{"formula": "Rb2U2HfSe6", "sg": "C2/m, no. 12", "xc": "r2SCAN+rVV10", "occupation n_4p per Rb atom": 6.0, "mean energy of the filled rubidium 4p states measured from the valence band edge [eV]": -12.25, "occupation n_6d per U atom": 2.1, "occupation n_5f per U atom": 3.1, "mean energy of the filled uranium 5f states measured from the valence band edge [eV]": -0.38, "occupation n_5d per Hf atom": 2.6}